Calculated properties

With r²SCAN, we obtain for Zr6MnGa2 (P-62m) a formation enthalpy of -0.3 eV per atom. Calculations on Rh3Cu (C2/m) with r²SCAN yield a formation enthalpy of 0.0 eV per atom. Calculations on LaY2Ru2 (P4/mbm, tetragonal) with r²SCAN yield a σ_abs/V for a small spherical nanoparticle in water at λ = 400–700 nm of 12 μm²/μm³ and a σ_abs/V for a small spherical nanoparticle in water at λ = 700–1350 nm of 3.6 μm²/μm³. With r²SCAN+rVV10, we obtain for Y2ScZrBi4 (P2/m, monoclinic) a σ_abs/V for a small spherical nanoparticle in water at λ = 400–700 nm of 12 μm²/μm³ and a σ_abs/V for a small spherical nanoparticle in water at λ = 700–1350 nm of 5.2 μm²/μm³. Calculations on Bi5Nb2O12 (C2/m, monoclinic) with r²SCAN yield a 6s orbital population per Bi atom (occupied states) of 1.8, a VBM-referenced center of mass of the occupied Bi 6s partial DOS of -9.78 eV, a 6p orbital population per Bi atom (occupied states) of 1.3, a VBM-referenced center of mass of the occupied Bi 6p partial DOS of -5.42 eV, a 4d orbital population per Nb atom (occupied states) of 2.7 and a VBM-referenced center of mass of the occupied Nb 4d partial DOS of -5.19 eV. With r²SCAN+rVV10 shifted to the HSE06 gap, we obtain for BPBr6 (Pnma, orthorhombic) an absorption threshold for vertical transitions at α = 1 μm⁻¹ of 4.12 eV, a calculated offset of the absorption onset above the band gap of 0.20 eV, an absorption threshold for vertical transitions at α = 10 μm⁻¹ of 4.33 eV, a direct optical absorption coefficient α at λ = 589 nm of 0.00 per μm and an ideal solar cell efficiency η (thickness L = 0.5 μm, direct absorption) of 0.0 %. Calculations on Li4SeS (I41/amd) with r²SCAN yield a cell volume per atom of 17 Å³ per atom. Calculations on Tc6PdPt (P-6m2, hexagonal) with r²SCAN yield an average Bader volume of Tc of 13.6 Å3, an average Bader volume of Pd of 15.4 Å3 and an average Bader volume of Pt of 17.6 Å3. Calculations on tristrontium uranate (P21/c, monoclinic) with r²SCAN yield a bulk modulus K of 102 GPa. With r²SCAN, we obtain for RbCuCdF6 (Imma) a cell volume per atom of 15 Å³ per atom. With r²SCAN, we obtain for Y4SiAs2Se (I-4m2, tetragonal) an Y 4d partial density of states at the Fermi level per eV per Y atom of 0.13, a Si 3p partial density of states at the Fermi level per eV per Si atom of 0.24, an As 4s partial density of states at the Fermi level per eV per As atom of 0.001, an As 4p partial density of states at the Fermi level per eV per As atom of 0.071 and a Se 4p partial density of states at the Fermi level per eV per Se atom of 0.020. Calculations on C7H14INaO6 (C2221, orthorhombic) with r²SCAN+rVV10 yield a mdh* of 12 m₀, a 300 K effective density of valence-band states NV of 1e+21 per cm³ and a valence-band separation Ev1 − Ev2 of 0.00 eV. Calculations on AgZnF5 (P-1, triclinic) with r²SCAN yield an elastic modulus c44 of 23.4 GPa, an elastic modulus c55 of 25.9 GPa, an elastic modulus c66 of 37.9 GPa, an elastic modulus c14 of -14.1 GPa, an elastic modulus c15 of 1.7 GPa and an elastic modulus c16 of 7.3 GPa. With r²SCAN, we obtain for NiIr3 (P4/mmm, tetragonal) a shear modulus G of 194 GPa, an elastic modulus of 484 GPa, a negative ratio of transverse to axial strain of 0.25, a calculated density of 19.8 g/cm^3, a bulk modulus of elasticity of 322 GPa and a universal anisotropy index A^U of 0.38. Calculations on Sr2ZnPoO6 (C2/m, monoclinic) with r²SCAN yield a shortest Po–O distance of 2.04 Å, a shortest Zn–O distance of 2.08 Å and a shortest Sr–O distance of 2.51 Å. With r²SCAN, we obtain for ZrBeGe (P63/mmc, hexagonal) a Zr 4d partial density of states at the Fermi level per eV per Zr atom of 0.26, a Ge 4s partial density of states at the Fermi level per eV per Ge atom of 0.001 and a Ge 4p partial density of states at the Fermi level per eV per Ge atom of 0.029.